First-principles data

Formula & Space group & System & Functional & Remark & Result \\
\hline
vanadium(III) nitride & P-6m2 & Mg diffusing by the vacancy mechanism, substituting for V, as a complex with a vacant V site & RPBE on r²SCAN geometries & not checked against measurements; a structure wasn't relaxed in its final electronic state & impurity–vacancy binding energy (positive if attractive) 0.60 eV \\
gaseous YCp2Br & - & name: bromobis(cyclopentadienyl)yttrium & G0W0@ωB97X-D3(BJ)//ωB97X-D3(BJ) & not checked against measurements & vertical ionization energy from occupied level 1 (counted from the HOMO, degenerate levels as one) 8.5 eV; vertical ionization energy from occupied level 2 (counted from the HOMO, degenerate levels as one) 9.0 eV; vertical ionization energy from occupied level 3 (counted from the HOMO, degenerate levels as one) 9.3 eV; vertical ionization energy from occupied level 4 (counted from the HOMO, degenerate levels as one) 9.7 eV; vertical ionization energy from occupied level 5 (counted from the HOMO, degenerate levels as one) 9.9 eV; vertical ionization energy from occupied level 6 (counted from the HOMO, degenerate levels as one) 10.2 eV \\
surface step HCOOH* + F* → HCOO* + HF* on an Mo(321) slab carrying 10.8 preadsorbed F atoms per nm² & - & lateral cell area: 1.11 nm² & harmonic transition-state theory on rev-vdW-DF2 & this method missed its lab check on clean surfaces' barriers & 200 °C forward rate constant per site at unit coverages, log10(k/s⁻¹) 5.3; 300 °C forward rate constant per site at unit coverages, log10(k/s⁻¹) 6.5; 400 °C forward rate constant per site at unit coverages, log10(k/s⁻¹) 7.3; log10(k$_{rev}$/s⁻¹) at 300 °C, per site at unit coverages 6.5 \\
3C-carborundum & - & B dopant on a Si site complexed with a missing Si atom, polytype 3C, defect charge -1, total spin 1, point group close to Cs & r²SCAN on HSE06 geometries & the ground state is unsure; may be spin-contaminated & net spin magnetization summed over all B sites 0.01 electrons; net spin magnetization summed over all C sites 1.93 electrons; net spin magnetization summed over all Si sites 0.06 electrons \\
platinum dialuminide & Fm-3m & substrate-free layer, 1.67 nm thick, parallel to the (100) plane, 11-atomic-layer slab, Al termination on both surfaces, 300 K, current ∥ [001] & DFT (r2SCAN) & not checked against measurements & Sharvin conductance per unit width with E$_{F}$ shifted by -0.2 eV 17.3 G₀/nm; Sharvin conductance per unit width with E$_{F}$ shifted by -0.1 eV 17.0 G₀/nm; Sharvin conductance per unit width with E$_{F}$ shifted by +0.1 eV 16.7 G₀/nm; Sharvin conductance per unit width with E$_{F}$ shifted by +0.2 eV 16.4 G₀/nm \\
bare Ge(100), with buckled dimers (p(2×2)) & - & C atom (bonded to 2 F and C, and to Ge of the surface; C-F 1.37 Å, C-C 1.50 Å, C-surface Ge 2.05 Å) of intact adsorbed hexafluorobutadiene, coverage 0.78 per nm² & HSE06 ΔSCF on r²SCAN+rVV10 geometries & not checked against measurements & C 1s binding energy minus that of C bonded to 2 F and C in gaseous C$_{4}$F$_{6}$ -3.07 eV \\
aqueous Si-O scission with HF$_{2}$⁻ as the etching species (SiF$_{3}$-OSiH$_{3}$ cluster for SiO$_{2}$) & - & 1 further explicit water, etchant at 1 mol/L, associative path & ωB97M-V/SMD//B3LYP-D4 & this method missed its lab check; with so few waters the barrier may be far off & gas-phase electronic component of the free-energy barrier at 25 °C 36.1 kJ mol⁻¹; continuum solvation component of the Gibbs free energy barrier at 25 °C -14.1 kJ mol⁻¹; ΔZPVE term in ΔG‡ (25 °C) 0.0 kJ mol⁻¹; thermal enthalpy contribution to the Gibbs free energy of activation at 25 °C -3.6 kJ mol⁻¹; entropic contribution (−TΔS‡) to the Gibbs free energy of activation at 25 °C 9.5 kJ mol⁻¹ \\
amorphous In-Ga-Zn oxide (In:Ga:Zn = 10:1:1) & - & In atom (with a share of the trapped electrons; neighbours O at 2.16, 2.19, 2.27 and 2.32 Å; nearest metal In at 2.99 Å; 2.04 Å from the defect) at an O vacancy holding one H (charge -1; as H on metal; the missing O was bonded to 4 In; nearest metals In at 2.0 Å, In at 2.0 Å, In at 2.5 Å, In at 2.5 Å and Zn at 3.4 Å) & LAK on r²SCAN geometries & such values missed their lab check, which had only other elements; a learned potential made the glass; it may ionize in a larger cell; metals trap two of the electrons, and in HSE06 such forms are almost never as stable as charge +1 & C_Q(¹¹⁵In) -210 MHz; electric field gradient asymmetry parameter 0.30 \\
cadmium(II) selenide & F-43m & [110] tensile deformation with full transverse and shear relaxation & DFT (PBEsol) & - & σ$_{true}$ (tension, ε = 1%) 0.44 GPa; σ$_{true}$ (tension, ε = 2.5%) 1.09 GPa; σ$_{true}$ (tension, ε = 5%) 2.09 GPa; σ$_{true}$ (tension, ε = 7.5%) 3.01 GPa; σ$_{true}$ (tension, ε = 10%) 3.82 GPa; σ$_{true}$ (tension, ε = 12.5%) 4.49 GPa \\
surface-hydroxylated α-Al$_{2}$O$_{3}$(0001) with bridge-bonded OH at an areal density of 15.3 nm⁻² & - & band of the O-H stretch of hydrogen-bonded OH bonded to two Al (one mode per cell) at the reacting site after the step O-H* + HfCl4 → O-HfCl3* + HCl, A$_{cell}$ = 1.4 nm² & rev-vdW-DF2 & such values missed their lab check in r2SCAN+rVV10; the product may have lower forms & wave number (harmonic) 3559 cm^-1 \\
CdF2(111) & - & reaction Cd* + 2 F* + C2H6(g) → Cd vacancy + CdF(C2H5)(g) + HF(g) at a top Cd atom (originally bonded to 7 F), 1.50 nm² cell & rev-vdW-DF2//r²SCAN+rVV10 & r2SCAN+rVV10 missed its lab check on which materials etch & overall reaction energy, normalised to the number of atoms removed 4.23 eV \\
a-InGaZnO (In:Ga:Zn = 1:4:1) & - & O atom (bonded to 2 In and 2 Ga; 2.94 Å from the defect) at an O vacancy (charge 0; the missing O was bonded to 2 Ga and 1 Zn; nearest metals Ga at 1.5 Å, Ga at 1.6 Å, Zn at 2.2 Å, Zn at 3.6 Å and Zn at 3.6 Å) & DFT (r2SCAN) & such values missed their lab check; a learned potential made the glass & ¹⁷O quadrupolar coupling constant C_Q 4.83 MHz; electric field gradient asymmetry parameter 0.86 \\
aminated monoclinic HfO$_{2}$(001) with 3.8 bridging NH$_{2}$ and 3.8 bridging OH per nm² & - & band of the wag of NH2 bonded to two Hf (mixed with the twist of NH2 bonded to two Hf; one mode per cell) at the reacting site before the step N-H* + SiMe3(NMe2) → N-SiMe3* + HNMe2, A$_{cell}$ = 1.1 nm² & rev-vdW-DF2 & not checked against measurements & per-cell infrared absorption intensity for light polarized normal to the surface 1.2 km/mol \\
zinc-blende InP & F-43m & C on P's site next to interstitial H, charge 0, atom: In with 1 C at 2.22 Å and 3 P at 2.58 to 2.60 Å, 2.2 Å from the defect & HSE06 ΔSCF on r²SCAN geometries & such values missed their lab check, which had only other elements; one k-point can split like atoms by about 0.3 eV & In 3d BE shift vs. pristine crystal -0.24 eV \\
the product complex of the gas-phase protolysis Hf(N(CH3)2)3Cp + HCOOH → Hf(N(CH3)2)2(HCOO)Cp + HN(CH3)2 & - & singlet & PBE0-D3(BJ)//ωB97X-D3(BJ) & not checked against measurements & enthalpy relative to the separated reactants at 298 K -137.1 kJ mol⁻¹ \\
wurtzite gallium mononitride & P6$_{3}$mc & As dopant on a N site complexed with a Mn dopant on a Ga site, lowest-energy structure taken separately for each charge & DD-r²SCAN & not checked against measurements & E(0/1-) - E$_{VBM}$ 2.74 eV; rate of change with pressure of E$_{T}$ − E$_{V}$ for the (0/-1) level 21 meV/GPa; pressure coefficient of E$_{C}$ − ε(0/-1) 17 meV/GPa \\
fragmentation of gaseous MoF$_{5}$(NiPr$_{2}$) into MoF$_{5}$ and NiPr$_{2}$⁻ upon electron capture & - & - & ωB97M-V//ωB97X-D3(BJ) & not checked against measurements & thermochemical threshold E$_{th}$(0 K) 1.06 eV \\
Nd(iPr-guan)3 (solid) & - & molecular crystal, SG C2/c, 4 f.u./primitive cell & rev-vdW-DF2 & - & mean r(Nd–N) 2.489 angstrom; minimum intermolecular H–H distance 2.22 angstrom; smallest intermolecular C–H separation 2.79 angstrom; minimum intermolecular C–C distance 3.54 angstrom \\
hafnium zirconate & Cmmm & Mn dopant on a Zr site & hybrid DFT (HSE06) & this method missed its lab check & lowest thermodynamically stable charge state -2 e \\
(C5H5)Hf[N(CH3)2]3 adsorbed on a bare Pd(111) slab & - & undissociated, 0.95 molecules/nm² & r²SCAN+rVV10 & - & surface deformation energy 0.39 eV; adsorbate preparation energy 1.60 eV; adsorbate-surface interaction energy relative to the deformed fragments -4.93 eV; adsorption energy contribution from nonlocal vdW correlation -1.46 eV \\
aqueous oxidation of the Ge-Ge bond of GeH2-Ge on an edge of a ten-atom cage cut from germanium and capped with H, as on a (100) face (a cluster model of germanium) by H2O2 & - & one-step oxidation pathway at c$_{etchant}$ = 1 M, model with 3 additional explicit H₂O & ωB97M-V/C-PCM//B3LYP-D4 & this method missed its lab check; probably too high, as this functional overestimates saddles with a long O-O bond & ΔG‡ relative to separated reactants for 2 Ge-O bonds forming, Ge-Ge bond breaking, O-O bond breaking and H transfer, 25 °C 179.8 kJ mol⁻¹ \\
β-phase Si$_{3}$N$_{4}$ (0001) surface with areal densities of 6.0 NH$_{2}$/nm² and 6.0 NH/nm² & - & band of the antisymmetric N-C stretch of CH3 bonded to N (2 modes per cell) at the reacting site after the step N-H* + Hf(NMe2)4 → N-Hf(NMe2)3* + HNMe2, A$_{cell}$ = 1.5 nm² & DFT (PBEsol) & not checked against measurements; the product may have lower forms; rough, from few k-points & IR intensity per cell summed over both in-plane directions 77 km/mol \\
a-InGaZnO (In:Ga:Zn = 1:3:6) & - & Zn atom (neighbours O at 1.96, 2.01, 2.16 and 2.20 Å; H at 1.73 Å; nearest metal Ga at 3.09 Å; 1.73 Å from the defect) at an O vacancy with one H 2.3 Å away (charge 0; as H on metal; the missing O was bonded to 1 Ga and 2 Zn; the metals nearest to the vacant site are Ga at 1.7 Å, Zn at 1.8 Å, Zn at 2.2 Å, Zn at 2.6 Å and Ga at 3.2 Å) & HSE06 on r²SCAN geometries & a learned potential made the glass; this form is never the stable one in HSE06 & s-channel spin population in the atom's projector augmented-wave sphere 0.009 electrons; α minus β p-electron population in the atom's PAW sphere 0.018 electrons; spin-up minus spin-down d occupation in the atom's PAW sphere 0.009 electrons \\
reaction Ru(CH2CHCHCH2)(PhEt)* + O* → Ru(CH2CHCHCH)(PhEt)* + OH* on Ru(0001) precovered with 5.0 O per nm² & - & 1.59 nm² cell, PhEt: ethylbenzene & rev-vdW-DF2 & - & breaking C-H bond distance at the TS 1.30 angstrom; H–O distance in the transition state, forming bond 1.35 angstrom; ν‡ (magnitude of the imaginary frequency, fixed slab) 1246 cm^-1; net Bader charge of the adsorbate at the transition state -0.73 e; ZPE correction to the forward barrier -0.12 eV \\
titanium trialuminide & I4/mmm & Cd diffusing by the vacancy mechanism, on the Al sublattice, in a pair with one Al vacancy & PBEsol on r²SCAN geometries & not checked against measurements; the host rearranges differently round the pair and the lone vacancy; in the lowest pair an atom of Ti has filled the Al vacancy and left its own site empty & impurity–vacancy binding energy (positive if attractive) 0.25 eV \\
reaction AlI$_{3}$* → AlI$_{2}$* + I* on Al/Ni-terminated NiAl(110) precovered with 3.0 (EtCp) per nm² & - & lateral cell area: 1.64 nm² & r²SCAN+rVV10//rev-vdW-DF2 & the same calculation in rev-vdW-DF2 missed its lab check on clean surfaces' barriers; an adsorbed state may be short-lived; it may split as it lands; the saddle has no imaginary mode on a rigid slab & activation energy from the adsorbed reactant 1.11 eV \\
h-boron nitride & - & O dopant on a N site complexed with a H interstitial, at the measured lattice, charge +1, spin 1/2, about Cs symmetry, nucleus: N with 3 B at 1.46 Å, 1.81 Å from the atom with the most spin & hybrid DFT (HSE06) & - & net p-electron spin within the atom's projector augmented-wave sphere 0.114 electrons \\
the product complex of the gas-phase reaction CoCp2 + C6H5OH → Co(OC6H5)Cp + CpH & - & doublet; second reactant: a molecular model of a phenolic hydroxyl; surface modeled: an oxidised carbon mask, or a resist & ωB97X-D3(BJ) & - & distance between the Co and C atoms whose bond is broken in the reaction 2.11 angstrom; MBO of the Co–C bond that breaks in the reaction 1.08; distance between the H and O atoms whose bond is broken in the reaction 4.51 angstrom; MBO of the H–O bond that breaks in the reaction 0.00; Co-O bond distance (bond that forms during the reaction) 1.82 angstrom; Co-O MBO (bond formed on reaction) 0.82 \\
ZB gallium monoarsenide & - & antisite Ga on the As sublattice complexed with a Si dopant on an As site, charge +1, spin 1, about Cs symmetry, nucleus: Ga with 3 Ga at 2.55 to 2.59 Å, part of the defect and with the most spin & PBEsol on HSE06 geometries & the ground state is unsure; a mean over unlike nuclei or directions; not a gapped ground state in this method; the isotropic part lacks core polarization & gallium-69 contact hyperfine constant -40.1 MHz; axial hyperfine coupling constant b of ⁶⁹Ga (with A∥ = a + 2b) -30.1 MHz \\
GaSb (F-43m) with 6.25% of the Ga atoms replaced by Zn (1.1×10²¹ cm⁻³) & - & without spin-orbit coupling, r2SCAN+rVV10 cell size and shape kept as before doping, periodically spaced neutral dopants & TASK on r²SCAN geometries & the same calculation in HSE06 missed its lab check & increase in the optical gap ΔE$_{g}$,opt 0.734 eV; hole optical effective mass 0.335 m₀; unscreened plasma frequency 2.13 eV \\
bare Ni(111) substrate & - & ordered monolayer of the amine C12H27N (R-NH2 → RNH2*, R = dodecyl), areal density 3.85 nm⁻², 1-molecule supercell & optB88-vdW on rev-vdW-DF2 geometries & not checked against measurements & reaction energy per molecule relative to the uncoated surface and gas-phase molecules (negative = favorable) -2.19 eV \\
B at the Σ13 (510)[001] symmetric tilt grain boundary in bcc W & - & interstitial, 3.91 solute atoms per nm² & PBEsol + Landauer transport & the same calculation in r2SCAN missed its lab check on pure metals' clean boundaries; may not be converged & solute-induced increase in specific grain boundary resistance 0.219 fΩ m²; AR 0.974 fΩ m²; ⟨R⟩, average electron reflection probability 48.3 %; specific Landauer conductance (per unit area) 0.4957 ×10¹⁵ S/m² \\